Calculated properties

compound & space group & functional & result \\
\hline
Ge₃C & P3̄m1 & PET-OMAD-S (machine-learned potential) & bulk modulus K 95 GPa \\
MgCd₂ZnSTe₃ & Amm2 & r2SCAN meta-GGA & hole effective mass (harmonic mean over directions) 0.277 m₀ \\